Simulation summary

fluorinated monoclinic ZrO2(-111), with 18.0 F per nm², etch step *ZrF4 + HF(g) → *ZrF4-F + H (on 1 O) (HF splitting its H-F bond), at a site with one Zr that starts bonded to O at 1.97, O at 1.99, O at 2.24, F at 2.02, F at 2.07, F at 2.16 and F at 2.36 Å, 1.33 nm² cell / r²SCAN+rVV10 (remark: the surface is metastable, as it has a lower form) / Zr-F distance at the transition state (a bond that the reaction forms): 2.05 Å / F-H distance at the transition state (a bond that the reaction breaks): 1.36 Å / lower bound on the transition state's imaginary frequency: 208 cm-1